First-principles data

Calculations on tetragonal LaPtPdAl$_{2}$ (P4/nmm, #129) with DFT-r2SCAN yield a computed bandgap of 0.00 eV. With SCAN+rVV10, we obtain for In5Ga3S8 (Cm) a computed bandgap of 1.14 eV. With optB88-vdW, we obtain for a (001)-oriented surface of monoclinic Pt$_{2}$Pd$_{8}$Sn (C2/m, #12) (17.8 Å film) a computed bandgap of 0.00 eV. With DFT-HSE06, we obtain for triclinic GaPTe$_{2}$Se$_{2}$ (P1, #1) a computed bandgap of 1.55 eV. Calculations on monoclinic WMo$_{2}$STe$_{5}$ (Cm, #8) with HSE12 yield a computed bandgap of 1.40 eV. Calculations on Rb3BAs2 (C2/c) with DFT-r2SCAN yield a computed bandgap of 1.81 eV. Calculations on SrMnGe (P4/nmm) with HSE12 yield a computed bandgap of 0.00 eV. Calculations on cubic Al$_{12}$Si (Im$\bar{3}$, #204) with rev-vdW-DF2 yield a computed bandgap of 0.00 eV.